Relaxed structures from a DFT study of N on S's site next to Re on Mo's site in MoS2 (P63/mmc); 2H polytype, at the measured lattice

They can include metastable forms, forms that only their symmetry keeps from distorting, and reference structures, such as a clean host or a free molecule. Many lattices were held, and may come from another functional. Learned potentials proposed many of the starting structures, and made any amorphous part.

A supercell with the defect (39 Mo, 1 N, 1 Re and 79 S atoms), relaxed in r2SCAN:
120
Lattice="12.676 0 0 1.5845 -2.7444 -12.324 1.5845 13.7222 0" pbc="T T T"
S 6.272 -1.816 -10.795
S 9.509 -1.823 -10.81
S 12.755 -1.816 -10.781
S 14.291 0.834 -10.782
S 4.73 0.865 -10.801
S 7.915 0.912 -10.813
S 11.097 0.91 -10.813
S 3.167 3.642 -10.809
S 12.685 3.642 -10.812
S 6.33 3.65 -10.814
S 9.503 3.663 -10.815
S 4.75 6.409 -10.809
S 7.908 6.421 -10.812
S 11.092 6.408 -10.81
S 14.267 6.41 -10.81
S 3.199 9.193 -10.798
S 6.292 9.208 -10.794
S 9.494 9.162 -10.806
S 12.686 9.161 -10.806
N 3.15 -1.818 -10.269
Mo 7.913 -0.906 -9.254
Mo 11.103 -0.908 -9.253
Mo 6.335 1.82 -9.255
Mo 9.506 1.831 -9.26
Mo 12.68 1.81 -9.253
Mo 4.749 4.568 -9.257
Mo 7.915 4.58 -9.262
Mo 11.094 4.569 -9.261
Mo 14.263 4.569 -9.258
Mo 3.176 7.325 -9.252
Mo 6.321 7.334 -9.254
Mo 9.501 7.326 -9.258
Mo 12.68 7.325 -9.257
Mo 11.091 10.071 -9.256
Re 1.669 -0.964 -9.202
Mo 4.655 -0.955 -9.21
Mo 3.171 1.815 -9.247
Mo 7.906 10.076 -9.248
Mo 14.272 10.069 -9.245
Mo 4.739 10.171 -9.208
S 1.585 0.886 -7.698
S 4.755 0.908 -7.689
S 7.923 0.918 -7.702
S 11.087 0.918 -7.7
S 12.679 3.65 -7.705
S 3.167 3.654 -7.699
S 6.336 3.656 -7.705
S 9.503 3.665 -7.708
S 4.751 6.401 -7.701
S 7.912 6.413 -7.706
S 11.09 6.404 -7.708
S 14.263 6.405 -7.704
S 3.174 9.152 -7.688
S 6.318 9.165 -7.693
S 9.501 9.156 -7.701
S 12.676 9.155 -7.699
S 7.905 11.906 -7.694
S 11.091 11.9 -7.703
S 14.282 11.908 -7.699
S 4.736 11.904 -7.534
S 1.583 -0.917 -4.629
S 4.755 -0.916 -4.628
S 7.922 -0.917 -4.632
S 11.093 -0.917 -4.632
S 3.17 1.827 -4.634
S 6.338 1.827 -4.633
S 9.508 1.827 -4.634
S 12.677 1.827 -4.635
S 1.586 4.571 -4.635
S 4.753 4.572 -4.635
S 7.923 4.572 -4.636
S 11.093 4.572 -4.636
S 3.169 7.318 -4.634
S 6.338 7.318 -4.635
S 9.507 7.317 -4.637
S 12.677 7.317 -4.636
S 4.754 10.061 -4.629
S 7.922 10.063 -4.633
S 11.092 10.062 -4.635
S 14.262 10.063 -4.632
Mo 1.585 0.914 -3.08
Mo 4.753 0.914 -3.076
Mo 7.923 0.914 -3.078
Mo 11.094 0.914 -3.079
Mo 3.169 3.656 -3.079
Mo 6.339 3.658 -3.08
Mo 9.508 3.658 -3.081
Mo 12.677 3.656 -3.08
Mo 1.585 6.401 -3.081
Mo 4.754 6.402 -3.08
Mo 7.923 6.402 -3.082
Mo 11.092 6.402 -3.082
Mo 3.169 9.146 -3.077
Mo 6.339 9.147 -3.077
Mo 9.507 9.147 -3.08
Mo 12.676 9.147 -3.08
Mo 4.752 11.892 -3.075
Mo 7.923 11.891 -3.076
Mo 11.092 11.892 -3.078
Mo 14.261 11.892 -3.074
S 3.165 1.827 -1.521
S 6.338 1.829 -1.524
S 9.509 1.829 -1.525
S 12.68 1.827 -1.523
S 1.584 4.571 -1.525
S 4.754 4.572 -1.526
S 7.923 4.573 -1.527
S 11.093 4.572 -1.527
S 3.169 7.315 -1.525
S 6.339 7.316 -1.525
S 9.508 7.317 -1.527
S 12.676 7.316 -1.526
S 1.584 10.061 -1.523
S 4.753 10.062 -1.522
S 7.924 10.061 -1.523
S 11.092 10.061 -1.525
S 3.169 12.812 -1.519
S 6.337 12.807 -1.52
S 9.508 12.807 -1.523
S 12.676 12.808 -1.522
